Simulation summary

## CaAl2O4 (space group P21/m), Zr substituting for Al (site 2 of 2), 1 in 8
GGA-PBEsol results
cell spin magnetic moment: 1 μB

## CaTiN2 (space group Pmmn), substitutional Si impurity at the N site (Si_N) (6-fold site), 1 out of 16
GGA-PBEsol results
remark: doubtful
cell spin magnetic moment: 0.119 μB
maximum site-projected spin moment: 0.032 μB

## PbTi3O7 (space group P21/m), substitutional In impurity at the Pb site (In_Pb), 1 out of 4
AM05 results
remark: doubtful
cell spin magnetic moment: 0.096 μB
maximum site-projected spin moment: 0.042 μB

## Ca2MoO5 (space group C2), substitutional Na impurity at the Ca site (Na_Ca), 1 out of 8
SCAN+rVV10 results
cell spin magnetic moment: 1 μB
maximum site-projected spin moment: 0.521 μB

## BaSrPt (space group F-43m), Al substituting for Pt, 1 in 8
mBEEF results
remark: doubtful: the moment doesn't fit the electron count, so bands are partly filled on this k-mesh
cell spin magnetic moment: 1.758 μB
maximum site-projected spin moment: 0.081 μB

## InCr4NiSe8 (space group I-4m2), substitutional I impurity at the Se site (I_Se) (next to 3 Cr and 1 Ni), 1 out of 16
HSE results
remark: doubtful
cell spin magnetic moment: 22.89 μB
maximum site-projected spin moment: 3.278 μB

## Al4PAsSb2 (space group R3m), neutral Sb-on-Al antisite (Sb_Al) (next to 1 As and 3 P), 32-site supercell
TPSS results
cell spin magnetic moment: 0.074 μB
maximum site-projected spin moment: 0.012 μB

## SrRu2O6 (space group P-31m), substitutional Os impurity at the Ru site (Os_Ru), 1 out of 6
GAM results
cell spin magnetic moment: 0.000 μB
maximum site-projected spin moment: 0.001 μB

## palmierite-type Ba3Nb2O8 (space group R-3m), Ce substituting for Nb, 1 in 4
SCAN+rVV10 results
cell spin magnetic moment: 1 μB
maximum site-projected spin moment: 0.226 μB

## InSn2Br5 (space group Fmmm), substitutional Pb impurity at the In site (Pb_In), 1 out of 4
SOGGA results
remark: doubtful
cell spin magnetic moment: 0.314 μB
maximum site-projected spin moment: 0.029 μB

## alpha-cadmium diphosphide, substitutional Fe impurity at the Cd site (Fe_Cd), 12.5% Fe substitution
TASK results
cell spin magnetic moment: 4 μB
maximum site-projected spin moment: 3.421 μB

## LiSrCuF6 (space group P312), neutral F vacancy, 27-atom cell
GGA-PBEsol results
cell spin magnetic moment: 5 μB
maximum site-projected spin moment: 1.117 μB

## CaPd3S4 (space group Pm-3n), neutral Ca vacancy defect (Vac_Ca), 32-site supercell
HSE results
remark: doubtful
cell spin magnetic moment: 0.250 μB
maximum site-projected spin moment: 0.010 μB

## KNa4CuO2Se (space group P4/mmm), substitutional Sb impurity at the Se site (Sb_Se), 1 out of 4
LDA results
remark: doubtful
cell spin magnetic moment: 0.321 μB
maximum site-projected spin moment: 0.086 μB

## Mo5S7SeTe2, substitutional I impurity at the Te site (I_Te) (site 2 of 2) in a sheet, 16.7% I substitution
WC results
cell spin magnetic moment: 1 μB
maximum site-projected spin moment: 0.513 μB

## CoHfF6 (space group R-3), neutral Co vacancy, 32-atom cell
GGA-PBEsol results
cell spin magnetic moment: 11 μB
maximum site-projected spin moment: 2.949 μB

## Mg2Cd3STe4 (space group Cm), substitutional Sb impurity at the Mg site (Sb_Mg), 1 out of 6
LDA results
cell spin magnetic moment: 0.981 μB
maximum site-projected spin moment: 0.242 μB

## CaAlSiO4F (space group C2/c), In substituting for Si, 1 in 4
MVS results
cell spin magnetic moment: 1 μB
maximum site-projected spin moment: 0.365 μB

## cesium tetrabromothallate(III) (space group P212121), substitutional Se impurity at the Br site (Se_Br) (site 1 of 4), 6.25% Se substitution
LDA results
remark: doubtful
cell spin magnetic moment: 0.333 μB
maximum site-projected spin moment: 0.099 μB

## Sr3SiO5 (space group P4/ncc), In substituting for Si, 1 in 4
GGA-PBEsol results
cell spin magnetic moment: 1 μB
maximum site-projected spin moment: 0.220 μB

## Ti4SnTe8 (space group R-3m), neutral Ti vacancy defect (Vac_Ti) (site 2 of 2), 26-site supercell
GGA-PBEsol results
remark: doubtful
cell spin magnetic moment: 0.000 μB
maximum site-projected spin moment: 0.000 μB

## caesium zirconate (space group Cmcm), neutral Zr vacancy defect (Vac_Zr), 36-site supercell
DD-RSH-CAM results
cell spin magnetic moment: 4 μB
maximum site-projected spin moment: 0.797 μB

## SrNiTeO6 (space group P312), neutral Sr interstitial, 27-atom cell
optB86b-vdW results
cell spin magnetic moment: 2 μB
maximum site-projected spin moment: 0.680 μB

## calcium orthostannate (space group Pbam), substitutional Au impurity at the Sn site (Au_Sn), 1 out of 4
r2SCAN+D3(BJ)-ATM results
cell spin magnetic moment: 1 μB
maximum site-projected spin moment: 0.335 μB